Calculated properties

gaseous SO2F2, name: sulfuryl fluoride by r²SCAN-D4//ωB97X-D3(BJ) (remark: not checked against measurements) => vertical ionization energy 13.03 eV, adiabatic ionisation energy 12.54 eV, first VDE of the corresponding monoanion 4.06 eV